Within r²SCAN+rVV10, a surface Si atom (bonded to 4 O, and to C of the adsorbate; 1.4 Å below the adsorbate-free surface's top heavy atom) beside intact adsorbed 1,3-dimethylimidazol-2-ylidene on amorphous SiO2 with 4.1 OH per nm² (coverage 0.69 per nm²) (remark: one small patch, and a learned potential made the glass; the surface is metastable, as it has a lower form; at best metastable, as a reacted form is lower) is found to have a shortest Si-O bond distance of 1.70 Å, a longest Si–O bond length of 1.73 Å and a silicon–carbon bond distance to the adsorbate of 1.95 Å.

A Si atom (bonded to 3 O and C, and to O of the surface) of intact adsorbed (3-aminopropyl)triethoxysilane on surface-hydroxylated m-HfO2(-111) (2.3 OH_t and 2.3 OH_br per nm²) (adsorbed at a surface density of 0.76 × 10¹⁴ per cm²) was studied in r²SCAN+rVV10 (remark: partly dissociated, with a bond stretched by over 18%; a bond of the surface opens), where its shortest Si-O bond distance equals 1.67 Å, its longest Si–O bond length equals 1.94 Å, its silicon–carbon bond length equals 1.93 Å, its Si–O bond length to the surface equals 1.68 Å and its z − z(top heavy atom of the adsorbate-free surface) equals 1.0 Å.

Within r²SCAN+rVV10, a Si atom (bonded to 3 O of the surface) of reacted SiF2 (split into Si (on O) and 2 × F (on Al)) on clean (0001) face of Al2O3 in the alpha phase (adsorbed at a surface density of 0.73 × 10¹⁴ per cm²) (remark: other products may be lower) is found to have a min. Si-O bond length (to surface) of 1.81 Å, a longest adsorbate–surface Si–O bond of 1.89 Å and a z − z(top heavy atom of the adsorbate-free surface) of 1.1 Å.

Within r²SCAN+rVV10, a Si atom (bonded to 3 O and C) of gaseous trimethoxy(phenyl)silane (SiPh(OMe)3) (gas phase, single molecule) is found to have a shortest Si-O bond distance of 1.63 Å, a longest Si–O bond length of 1.64 Å and a silicon–carbon bond length of 1.85 Å.

Within r²SCAN+rVV10, a Si atom (bonded to 3 O and C) of gaseous trimethoxy(methyl)silane (SiMe(OMe)3) (gas phase, single molecule) is found to have a shortest Si-O bond distance of 1.63 Å, a longest Si–O bond length of 1.64 Å and a silicon–carbon bond length of 1.85 Å.